- Sb substituting for Si at the coincidence interface of tetragonal MoSi2(110) with Si-terminated 3C-SiC(111), 1 solute per 0.71 nm², 4:9 surface unit cell match, twist angle 0.1°, SiC strain -2% and -2.3%: DFT (r2SCAN) (remark: not checked against measurements; an idealized interface, with no sites tried inside the SiC) free-surface segregation energy from a substitutional site in bulk MoSi2 (negative if bound), solute on the MoSi2 fracture surface -2.50 eV
- non-crystalline In–Ga–Zn oxide with [In]:[Ga]:[Zn] = 2:1:3, In atom (bonded to 5 O at 2.09 to 2.18 Å) (the lower in coupling of 2 such), quenched structure 2, no defects: DFT (r2SCAN) (remark: such values missed their lab check, which had only other elements; a learned potential made the glass) ¹¹⁵In C_Q 190 MHz, quadrupole asymmetry parameter η 0.43
- O adatom on Ru(0001) already carrying 2.9 C2H5 species/nm², supercell area of 1.02 nm²: RPBE//rev-vdW-DF2 (remark: the same calculation in rev-vdW-DF2 missed its lab check on clean surfaces; the search may have missed a lower arrangement of the layer) formation energy w.r.t. H2O(g) + H2(g) -0.11 eV, adsorption energy difference from the bare surface (positive if weaker) 0.07 eV
- clean Ge(001)-(2×1) under +1.5% biaxial strain, reaction Si2H6(g) → SiH3* + SiH3* (dissociative adsorption; the two halves go to facing atoms of two dimer rows) at whichever two nearby dimer atoms give the lowest path (bare Ge and bare Ge), 2.64 nm² supercell: HSE06-D3(BJ)//r2SCAN+rVV10 (remark: r2SCAN+rVV10 missed its lab check on barriers; a lower path may exist; other bonds change too; the product isn't quite the equation's) reverse reaction barrier 0.31 eV
- amorphous Ga-Zn-O with Ga:Zn = 2:1, Ga atom (neighbours O at 1.83, 1.84 and 1.88 Å; H at 1.56 Å; nearest metal Ga at 2.96 Å; 1.56 Å from the defect) at interstitial H (charge -1; as H on metal; nearest metals Ga at 1.6 Å, Ga at 2.1 Å, Ga at 2.9 Å, Zn at 3.1 Å and Zn at 3.2 Å): r2SCAN ΔSCF (remark: not checked against measurements; a learned potential made the glass; usually not the lowest form at this charge; includes a lasting rearrangement of the glass; without the cell's charged background, about 0.2 eV higher per unit of positive charge) core-electron binding energy shift ΔCEBE of Ga 2p from the Ga mean in the defect-free film -0.44 eV
- amorphous InGaZnO4, O atom (bonded to 1 Ga and 3 Zn at 1.84 to 2.05 Å), defect-free, quenched sample 8: LAK on r2SCAN geometries (remark: such values missed their lab check; a learned potential made the glass) ¹⁷O C_Q -2.35 MHz
- bare Cu(111) surface, reaction HfCp(NMe2)3 → C11H22HfN3* + H* (by C-H scission; HfCp(NMe2)3 = (cyclopentadienyl)tris(dimethylamido)hafnium) at a full inhibitor layer of hexanethiol (bound by HexSH → C6H13S* + ½ H2; 6.1 per nm²), surface cell area 1.48 nm², p = 10 Pa: transition-state theory on rev-vdW-DF2//r2SCAN+rVV10 (remark: not checked against measurements; a surface atom is drawn up, over an unknown barrier; from a constrained structure, not a true saddle; its electronic state is in doubt; with estimated vibrations) decadic logarithm of the rate coefficient in s⁻¹ for reaction out of the adsorbed state at 250 °C -31.3
- anatase TiO2 with 1 Y for Ti and 1 F for O in 16 formula units, lowest arrangement found, stress-free, space group Pm, the ideal anatase cell's axes a ≤ b: DFT (PBEsol) (remark: not checked against measurements) lattice constant a 3.775 Å, cell length b 3.797 Å, length of lattice vector c 9.782 Å, V per formula unit 35.05 Å^3, largest cell-angle deviation Δθ_max from 90° 0.1 °
- gallium nitride (GaN), Sb replacing N (Sb_N), charge +1, spin 1/2, about C1 symmetry, nucleus: Ga with 3 N at 1.93 Å and 1 Sb at 2.40 Å, 2.4 Å from the atom with the most spin: hybrid DFT (HSE06) (remark: the isotropic part lacks core polarization) ⁶⁹Ga principal hyperfine coupling constant (smallest in magnitude) -40.6 MHz, ⁶⁹Ga A-tensor eigenvalue of intermediate magnitude -41.4 MHz, principal value of A(⁶⁹Ga) with the greatest magnitude -47.5 MHz
- the first intermediate in the aqueous cleavage of the W-O bond of WO2(OH)-OWO2OH (a cluster model of WO3) by F⁻, 3 further explicit waters, etchant at 1 mol/L, a path on which the metal first binds the new group; at this point: with the bond whole and a new group other than water on the metal: B3LYP-D4/C-PCM r(W–O_leaving) 1.928 Å, length of the new W-F bond 1.942 Å, ∠(new bond, bond to LG) 166 °
- dehydrated a-SiO2 surface carrying free OH groups (1.4 per nm²) alongside strained, exposed Si atoms, C atom (bonded to 2 H, O and C) of intact adsorbed EtOH, surface coverage 0.69 nm⁻²: PBEsol ΔSCF on r2SCAN+rVV10 geometries (remark: its lab check passed, but had no case like this; one small patch, and a learned potential made the glass; the surface is metastable, as it has a lower form) C 1s XPS binding energy referred to the vacuum level of the surface before adsorption and calibrated to a single measured peak 293.50 eV
- wurtzite ZnO, 180° domain wall, (10-10) wall plane, IDB* (zigzag) inversion domain wall, biaxial strain +4% normal to the polar axis: HSE06 on r2SCAN+rVV10 geometries (remark: not checked against measurements; small changes of the gap are unreliable) calculated energy band gap (of a single domain, on the supercell's k-mesh) 2.50 eV, calculated energy band gap (with the walls, on the supercell's k-mesh) 2.50 eV, valence band edge relative to the single-domain value 0.01 eV, conduction band edge energy referenced to the single-domain conduction band edge 0.01 eV
- hydroxylated monoclinic HfO2(-111), with 2.3 terminal OH and 2.3 bridging OH per nm², after adsorbing 3.1 HF per nm², 1.31 nm² cell: r2SCAN+rVV10 initial-state mean Bader charge of the surface oxygen atoms that go on to bond 1 added H -1.28 e, Q_Bader (mean, after modification) of surface O bonded to 1 added H -1.28 e, d_bb(O–Hf), mean over intact back bonds, before modification, surface O bonded to 1 added H 2.169 Å, mean O–Hf back-bond length after modification, intact back bonds of surface O bonded to 1 added H 2.282 Å
- cubic boron nitride, As replacing B (As_B), defect conc. 1E20/cm³, charge 0: PBEsol (partly with r2SCAN force constants) + T-matrix and Boltzmann transport (remark: the same calculation in r2SCAN missed its lab check; from a small supercell, whose images affect the defect strongly) mean phonon scattering rate at 3 THz due solely to defect-induced IFC changes 0.38 ns⁻¹, mean phonon scattering rate at 4 THz due solely to defect-induced IFC changes 1.3 ns⁻¹, mean phonon scattering rate at 6 THz due solely to defect-induced IFC changes 8.5 ns⁻¹, mean phonon scattering rate at 8 THz due solely to defect-induced IFC changes 44 ns⁻¹, mean phonon scattering rate at 12 THz due solely to defect-induced IFC changes 210 ns⁻¹, mean phonon scattering rate at 16 THz due solely to defect-induced IFC changes 140 ns⁻¹
- Mo substituting for Ru at the Σ5 (310)[001] symmetric tilt grain boundary in RuAl with the CsCl structure, solute swapped for a Ru atom 2.5 Å from the plane of the boundary, one per 0.84 nm² of boundary area: DFT (r2SCAN) (remark: not checked against measurements) segregation energy relative to a substitutional site in bulk RuAl (negative = favorable segregation) 0.48 eV
- unsupported 6-cation-layer (001) slab cleaved from ferroelectric o-ZrO2 (Pca21), polar axis along c, uptake of 2 NH3 per face per 27 Å² cell, face polarity as cut: r2SCAN on r2SCAN+rVV10 geometries (remark: not checked against measurements; the film left that phase as it relaxed, and what it became depends on the search) surface excess energy per unit area relative to the parent crystal and gaseous NH3 at 0 K, averaged over both sides 0.618 J m-2, E_rel w.r.t. monoclinic P21/c bulk and NH3(g) at 0 K 221.6 meV per cation